## InP [F-43m], ordered alloy with Cd on 1 of 8 In sites, neutral In7CdP8 cell of symmetry F-43m, in tension along [111], other stresses relaxed
r2SCAN results
length of the most stretched In–P bond at 12.5% tensile strain: 2.785 Å
length of the most stretched In–P bond at 15% tensile strain: 2.869 Å
length of the most stretched In–P bond at 17.5% tensile strain: 3.001 Å
length of the most stretched In–P bond at 18.8% tensile strain: 3.059 Å
length of the most stretched In–P bond at 20% tensile strain: 3.624 Å